{"formula": "AcMg3Zn2", "sg": "P6/mmm", "case": "(11-20) surface", "xc": "r²SCAN", "remark": "on the Ac3MgZn2 side of (11−20), next to Ac", "Ea(CH4* dissociation, r2SCAN) [eV]": 1.10, "r2SCAN E_act for surface dissociation of CH4 (gas-phase initial state) [eV]": 0.935, "ETS(CH4 dissociation, r²SCAN) [eV]": 0.93}
{"formula": "Ca6Cu2Sn7 (2 0 1) surface", "sg": "#12", "xc": "r²SCAN", "remark": "on (201), C next to Ca, H to Ca and Cu", "Ea(CH4* dissociation, r2SCAN) [eV]": 1.76, "r2SCAN E_act for surface dissociation of CH4 (gas-phase initial state) [eV]": 1.538, "ETS(CH4 dissociation, r²SCAN) [eV]": 1.54}